First-principles data

At the r²SCAN+rVV10 level, SrCu3Se3 (No. 148) (remark: without scattering by electrons; metallic, and in good metals electrons carry most of the heat; the lattice part leaves out scattering by electrons, so may be too high) shows a r2SCAN phonon thermal conductivity in the a direction at 300 K from Boltzmann transport theory of 1.26 W/(m K), a lattice thermal conductivity along the b axis at 300 K (BTE, r2SCAN) of 1.26 W/(m K), a phonon thermal conductivity along the c axis at 300 K from r2SCAN Boltzmann transport calculations of 1.03 W/(m K), an average LTC at 300 K excluding isotope scattering, from r2SCAN Boltzmann transport calculations of 1.18 W/(m K) and a max. principal κL (300 K, BTE, r2SCAN) of 1.26 W/(m K).